Simulation summary

- Sc3Hf4Ir4Pt3Sb7 in Imm2: Meep, on r2SCAN with the gap of HSE06 wire-grid polarizer extinction ratio at 365 nm 60.4 dB, wire-grid transmission for the passed polarisation at 365 nm 57 %
- rhombohedral Li2 Mg1 Se2 in No. 160, bands: hse06, direction: fastest, kelvin: 300, field: 100, length: 50: ensemble Monte Carlo (on r2SCAN's valleys corrected by HSE06) electron vd,max 1.37 10⁷ cm/s, field strength at which the electron drift velocity rises to 90% of its maximum 95 kV/cm, electron velocity roll-off from the peak field Ep to 2E_p 14 %, electron drift velocity vd at E = 100 kV/cm 1.27 10⁷ cm/s, average carrier energy for electrons under a 100 kV/cm applied field 0.113 eV, average electron velocity over the first 50 nm at 100 kV/cm 1.26 10⁷ cm/s
- KNaGdScS4 in P2/m: HSE theoretical minimum direct energy gap 2.79 eV
- rhombohedral F5 Li4 Na1 in No. 166: r2SCAN, quasi-harmonic to first order αV/3 at 300 K (r2SCAN) 37.2 ppm/°C, Grüneisen γ (300 K, r²SCAN) 1.86, constant-volume thermal pressure coefficient at 300 K from the r2SCAN functional 7.22 MPa/K
- cubic Ga12 Pt1 Tb4 in No. 229: r²SCAN ρ 8.80 g/cm3, ΔE vs. competing phases -7 meV per atom, DOS at the Fermi level 0.19 per eV per atom
- TaRuP in F-43m: HSE theoretical minimum direct energy gap 2.30 eV
- monoclinic Cl5 Hg2 Tl1 in No. 11: r2SCAN+rVV10 theoretical bandgap energy 2.95 eV
- trigonal Be2 Ni2 Si1 in No. 164: a learned potential, on a structure that the potential relaxed and DFT didn't equilibrium volume V0 from ML force field relaxation only (no DFT relaxation) 10.84 A^3/atom, MLIP formation energy (MLIP-relaxed structure, no DFT relaxation) -0.237 eV/atom, energy relative to competing phases from a machine-learning potential, on a geometry optimized with the potential but not with DFT 196 meV per atom